cubic Mn₂CoSn in F-43m, +2% (111) biaxial strain, out-of-plane dimension fixed | HSE06 hybrid DFT | average DOS within approximately ±0.2 eV of the Fermi level 0.680 states/eV per atom | total energy per atom referenced to zero strain 8.272 meV/atom | average in-plane stress (σxx + σyy)/2 (tensile > 0) 2.840 GPa